First-principles data

Crystal  Symmetry  Case  Theory  Remark  E_form [eV]
Fe2Co3  I4/mmm  neutral Co-on-Fe antisite, 25-atom cell, Fe-rich  HSE06  doubtful: it includes the strain energy of another functional's geometry  1.08
Al₃Rh₂Ru  P4/mmm  neutral hydrogen interstitial, supercell size: 24 atoms, reference: pure elements  HSE06  doubtful: it includes the strain energy of another functional's geometry  0.35
Br₆IK  P1̄  neutral oxygen interstitial, supercell size: 24 atoms, reference: pure elements  SCAN+rVV10  doubtful: it includes the strain energy of another functional's geometry  0.32
ordered GeS₀.₃₇₅Se₀.₆₂₅  P1  neutral sulfur-on-selenium antisite (site 3 of 4), supercell size: 32 atoms, reference: pure elements  r2SCAN  doubtful: it includes the strain energy of another functional's geometry  -0.18
ZrSSe  P63mc  neutral Se vacancy, 24-atom cell, from the pure elements  rVV10  -  3.30
Ca2Cu3ZnGe4  P-4m2  neutral Ca interstitial, 30-atom cell, from the pure elements  r2SCAN+SOC  doubtful: it includes the strain energy of another functional's geometry  2.82
Ga2AlPAs2  P3m1  neutral Ga vacancy (site 1 of 4), 48-atom cell, from the pure elements  r2SCAN  doubtful  3.80
C₂NbTa₂W  P3m1  neutral niobium-on-tungsten antisite, supercell size: 24 atoms, reference: pure elements  HSE06  doubtful: it includes the strain energy of another functional's geometry  -1.03
Mo₅Nb₂Ta  I4/mmm  neutral molybdenum vacancy (next to 2 Mo, 4 Nb and 2 Ta), supercell size: 32 atoms, reference: pure elements  r2SCAN+D3(BJ)-ATM  -  3.61
Cd₂HgTe₅Zn₂  Cm  neutral zinc vacancy (site 1 of 2), supercell size: 30 atoms, reference: pure elements  r2SCAN  -  2.41
Hf₂IrTa  P4/mmm  neutral tantalum-on-iridium antisite, supercell size: 32 atoms, reference: pure elements  PBEsol  -  2.47
Pt5Ag  P4/mmm  neutral Pt vacancy (site 1 of 3), 24-atom cell, Pt-rich  PET-OMAD-S (machine-learned potential)  -  0.74